Computed values

Within HSE06, cubic aluminum monotelluride (AlTe) (space group Fm3̄m) is found to have a computed E_gap of 0.00 eV.
Within HSE06, trigonal Ti₂VSi₃C₆ (space group P3m1) (pressure: 8 GPa) is found to have a computed E_gap of 0.00 eV.
Within DSH, monoclinic C₂ZnN₂Se₂ (space group C2/m) (pressure: 0.5 GPa) is found to have a computed E_gap of 3.31 eV.
Within PBEsol+DMFT, orthorhombic TiZr₂HfN₂ (space group Amm2) is found to have a computed E_gap of 0.00 eV.
Within MN15-L, tetragonal Cr₈V₃Ti (space group P4̄m2) is found to have a computed E_gap of 0.00 eV.
Within r²SCAN, La2Cu2Au3 (space group C2/m) (at 3 GPa) is found to have a computed E_gap of 0.00 eV.
Within SCAN, rhombohedral Pt₆Se (space group R3̄m) is found to have a computed E_gap of 0.00 eV.
orthorhombic InGa₃AsBi₃ (space group Amm2) was studied in MN15 (remark: doubtful: the k-mesh, or the interpolation on it, may be too coarse), where its computed E_gap equals 0.91 eV.